HF adsorbed on α-cristobalite SiO2(101) with 4.9 single silanols per nm², coverage 0.61 per nm², intact by RPA@PBEsol//r2SCAN+rVV10 (remark: not checked against measurements) → E_ads (negative for stable adsorption) -0.56 eV